Calculated properties

Task: estimate the r2SCAN+rVV10 result for Sc6Sb5Te (C2/m).
Answer: principal component of the electric field gradient at the antimony nucleus -2.33 10²¹ V/m², antimony quadrupole asymmetry parameter 0.17 and position of the highest-frequency Sb-121 NQR line 9.10 MHz